Compound & Space group & Case & Functional & Remark & Length of the most stretched B–B bond at 21% shear strain [Å] & Length of the most stretched B–B bond at 24.5% shear strain [Å] & Length of the most stretched B–B bond at 28% shear strain [Å] & Length of the most stretched B–B bond at 31.5% shear strain [Å] & Length of the most stretched B–B bond at 35% shear strain [Å] & Length of the most stretched B–B bond at 38.5% shear strain [Å] \\
\hline
hexagonal ZrB2 & P6/mmm & AlB2-type, (11-22)[11-2-3] shear, other stress components relaxed & r2SCAN & past the first instability in r2SCAN & 2.014 & 2.055 & 2.094 & 2.136 & 2.181 & 2.228 \\